Crystal; Case; Theory; Remark; Result
a-Si3N4 surface bearing 4.3 NH2 groups and 4.3 NH groups per nm²; "reaction [CHO2]* + HfCl4 → Cl* + [CHO2]HfCl3 at a full inhibitor layer of HCOOH (bound by HCOOH + NH2* → CHO2* + NH3; 4.3 per nm²), supercell area 1.16 nm², p_gas = 10 Pa"; transition-state theory on ωB97M-V//r2SCAN+rVV10; "not checked against measurements; its edge-sharing tetrahedra may be unusually reactive; one patch of a glass that a learned potential made; the slab has a lower form; with estimated vibrations"; log10 of the rate constant of the reaction from the adsorbed state in s⁻¹ (250 °C) -9.2
amorphous SiO2 with 4.1×10¹⁴ OH/cm²; "reaction [C5H13O2Si]* + Ru(PhEt)(Et-chd) → [C5H13O2Si]Ru(PhEt)* + Et-chd (Ru(PhEt)(Et-chd) = (1-ethyl-1,4-cyclohexadiene)(ethylbenzene)ruthenium) at a full inhibitor layer of trimethoxy(propyl)silane (bound by Si(nPr)(OMe)3 + H* → SiC5H13O2* + CH4O; 2.8 per nm²), less one molecule per cell,, supercell area 1.45 nm², p_gas = 10 Pa"; transition-state theory on HSE06-D3(BJ)//r2SCAN+rVV10; "not checked against measurements; from a constrained structure, not a true saddle; one patch of a glass that a learned potential made; the constraint may raise the top; the products lie above the transition state; the slab has a lower form; with estimated vibrations"; log10 of the rate constant of the reaction from the adsorbed state in s⁻¹ (250 °C) -17.5
bare Cu(111); "reaction AlMe2(OiPr) → AlMe(OiPr)* + Me* (AlMe2(OiPr) = isopropoxodimethylaluminium) at a full inhibitor layer of acetylacetone (enol) (bound by Hacac → C5H7O2* + ½ H2; 2.7 per nm²), 1.48 nm² cell, gas at 10 Pa"; transition-state theory on rev-vdW-DF2//r2SCAN+rVV10; "not checked against measurements; from a constrained structure, not a true saddle; the inhibitors move aside, over an unknown barrier; the top may be a constrained point on the way into the layer; with estimated vibrations"; log10 of the rate constant of the reaction from the adsorbed state in s⁻¹ (250 °C) 0.7
amorphous Al2O3 with 7.2×10¹⁴ OH/cm²; "reaction Mo(CO)6 → Mo(CO)5* + CO at a full inhibitor layer of acetylacetone (enol) (bound by Hacac + OH* → C5H7O2* + H2O; 3.6 per nm²), less one molecule per cell,, supercell area 1.11 nm², p_gas = 10 Pa"; transition-state theory on HSE06-D3(BJ)//r2SCAN+rVV10; "not checked against measurements; one patch of a glass that a learned potential made; the slab has a lower form; with estimated vibrations"; log10 of the rate constant of the reaction from the adsorbed state in s⁻¹ (250 °C) -4.1
amorphous HfO2 with 6.7×10¹⁴ OH/cm²; "reaction Ru(tmm)(CO)3 → Ru(tmm)(CO)2* + CO (Ru(tmm)(CO)3 = tricarbonyl(trimethylenemethane)ruthenium) at a full inhibitor layer of trimethoxy(propyl)silane (bound by Si(nPr)(OMe)3 + H* → SiC5H13O2* + CH4O; 2.5 per nm²), supercell area 1.19 nm², p_gas = 10 Pa"; transition-state theory on ωB97M-V//r2SCAN+rVV10; "not checked against measurements; from a constrained structure, not a true saddle; one patch of a glass that a learned potential made; with estimated vibrations"; log10 of the rate constant of the reaction from the adsorbed state in s⁻¹ (250 °C) -35.7
OH-covered Cu2O(100) (5.6 bridging OH per nm²), a model for native Cu oxide; "reaction HfCl4 → HfCl3* + Cl* at a full inhibitor layer of butanethiol (bound by BuSH + OH* → C4H9S* + H2O; 5.6 per nm²), supercell area 1.43 nm², p_gas = 10 Pa"; transition-state theory on HSE06-D3(BJ)//r2SCAN+rVV10; "not checked against measurements; from a constrained structure, not a true saddle; with estimated vibrations"; log10 of the rate constant of the reaction from the adsorbed state in s⁻¹ (250 °C) -22.0
clean W(110) surface; "reaction HfCl4 → HfCl3* + Cl* at a full inhibitor layer of tris(dimethylamino)(methyl)silane (bound by SiMe(NMe2)3 → SiC5H15N2* + C2H6N*; 1.3 per nm²), less one molecule per cell,, supercell area 1.48 nm², p_gas = 10 Pa"; transition-state theory on rev-vdW-DF2//r2SCAN+rVV10; "not checked against measurements; with estimated vibrations"; log10 of the rate constant of the reaction from the adsorbed state in s⁻¹ (250 °C) 9.4
bare Ru(0001); "reaction Ru(dmbd)(CO)3 → C9H9O3Ru* + H* (by C-H scission; Ru(dmbd)(CO)3 = tricarbonyl(2,3-dimethylbutadiene)ruthenium) at a full inhibitor layer of butanethiol (bound by BuSH → C4H9S* + ½ H2; 5.7 per nm²), 1.57 nm² cell, gas at 10 Pa"; transition-state theory on rev-vdW-DF2//r2SCAN+rVV10; "not checked against measurements; a structure isn't fully relaxed; from a constrained structure, not a true saddle; with estimated vibrations"; log10 of the rate constant of the reaction from the adsorbed state in s⁻¹ (250 °C) -55.8
amorphous Ta2O5 with 4.7×10¹⁴ OH/cm²; reaction Ru(acac)3 → Ru(acac)2* + acac* (Ru(acac)3 = tris(acetylacetonato)ruthenium), supercell area 1.27 nm², p_gas = 10 Pa; transition-state theory on rev-vdW-DF2//r2SCAN+rVV10; "this method missed its lab check on sticking probabilities; a lower path may exist; crowded by its periodic images; one patch of a glass that a learned potential made; other bonds change too; the saddle may be that of another motion; the slab has a lower form; with estimated vibrations"; log10 of the rate constant of the reaction from the adsorbed state in s⁻¹ (250 °C) -9.5
hydroxylated monoclinic ZrO2(-111), with 4.5 bridging OH per nm²; "reaction Ru(tmm)(CO)3 → Ru(tmm)(CO)2* + CO (Ru(tmm)(CO)3 = tricarbonyl(trimethylenemethane)ruthenium) at a full inhibitor layer of butanethiol (bound by BuSH + OH* → C4H9S* + H2O; 3.0 per nm²), 1.33 nm² cell, gas at 10 Pa"; transition-state theory on optB88-vdW//r2SCAN+rVV10; "not checked against measurements; an unconfirmed saddle; with estimated vibrations"; log10 of the rate constant of the reaction from the adsorbed state in s⁻¹ (250 °C) -4.6
bare TiN(100) slab; "reaction MoO2Cl2 → MoO2Cl* + Cl* at a full inhibitor layer of CF3COOH (bound by CF3COOH → C2O2F3* + ½ H2; 5.6 per nm²), supercell area 1.78 nm², p_gas = 10 Pa"; transition-state theory on optB88-vdW//r2SCAN+rVV10; "not checked against measurements; a higher saddle may lie on the way; its electronic state is in doubt; with estimated vibrations"; log10 of the rate constant of the reaction from the adsorbed state in s⁻¹ (400 °C) -12.4
bare Mo(110); "reaction Mo(NtBu)2(NMe2)2 → Mo(NtBu)2(NMe2)* + NMe2* (Mo(NtBu)2(NMe2)2 = bis(tert-butylimido)bis(dimethylamido)molybdenum) at a full inhibitor layer of ethanol (bound by EtOH → C2H5O* + ½ H2; 5.9 per nm²), 1.54 nm² cell, gas at 10 Pa"; transition-state theory on rev-vdW-DF2//r2SCAN+rVV10; "not checked against measurements; an unconfirmed saddle; its electronic state is in doubt; the inhibitors move aside, over an unknown barrier; with estimated vibrations"; log10 of the rate constant of the reaction from the adsorbed state in s⁻¹ (250 °C) -21.8